DFT results

compound  symmetry  case  theory  density of states N(E) averaged over approximately EF ± 0.4 eV [states/eV per atom]
Sr2Ir4ZnSn3  P-4m2  -  r²SCAN+D3(BJ)-ATM  0.393
tetragonal Bi1 La3 Sn4  I4/mcm, no. 140  neutral antisite Sn on the Bi sublattice, simulation box of 32 atoms  LDA  0.534
tetragonal La1 Mg2 Pt2  I4/mmm, no. 139  Au atom occupying a Pt lattice site, 1 out of 10  LDA  0.490
rhombohedral Ca2 Pt1 Si1  R3m, no. 160  Ir atom occupying a Pt lattice site, 1 out of 7  HSEsol  0.521